Simulation summary

crystal; symmetry; system; theory; remark; Hf-177 isotropic HFCC [MHz]; ¹⁷⁷Hf anisotropic hyperfine parameter b (A∥ = a + 2b) [MHz]
monoclinic HfO2; -; Nb incorporated on the Hf sublattice next to Si incorporated on the Hf sublattice, charge 0, spin 1/2, about C1 symmetry, nucleus: Hf with 7 O at 2.06 to 2.24 Å, 3.42 Å from the atom with the most spin; HSE06 hybrid DFT; "hardly checked against measurements for such a metal; the isotropic part lacks core polarization"; 19.9; -0.43
HfSiO4; I41/amd; Si-on-Hf antisite next to Ti incorporated on the Hf sublattice, charge +1, spin 1/2, about C1 symmetry, nucleus: Hf with 8 O at 2.07 to 2.48 Å, 2.16 Å from the atom with the most spin; PBEsol on HSE06 geometries; the isotropic part lacks core polarization; -11.3; -0.27
HfZrO4; Pc; F incorporated on the O sublattice next to N incorporated on the O sublattice, polar orthorhombic phase, Hf and Zr in alternate (001) planes, charge +1, spin 1/2, on the O site with 1 Hf and 2 Zr at a mean 2.11 Å and the O site with 2 Hf and 1 Zr at a mean 2.11 Å, about C1 symmetry, nucleus: Hf with 1 N at 2.11 Å and 6 O at 2.12 to 2.23 Å, 2.11 Å from the atom with the most spin; DD-PBE0 on HSE06 geometries; "this charge is never the stable one; the isotropic part lacks core polarization"; -24.4; 0.65
baddeleyite (ZrO2); -; Hf incorporated on the Zr sublattice next to interstitial O, charge +1, spin 1/2, about C1 symmetry, nucleus: Hf with 8 O at 2.04 to 2.81 Å, part of the defect, 2.81 Å from the atom with the most spin; PBEsol on HSE06 geometries; "this charge is never the stable one; the isotropic part lacks core polarization"; 6.62; 2.64
C-type Y2O3; -; Ca incorporated on the Y sublattice next to Hf incorporated on the Y sublattice, charge -1, spin 1/2, on the Y site with 6 O at a mean 2.28 Å and the Y site with 6 O at a mean 2.28 Å, about C1 symmetry, nucleus: Hf with 6 O at 2.06 to 2.20 Å, part of the defect, 3.53 Å from the atom with the most spin; r2SCAN on HSE06 geometries; "hardly checked against measurements for such a metal; the isotropic part lacks core polarization"; 10.6; 0.15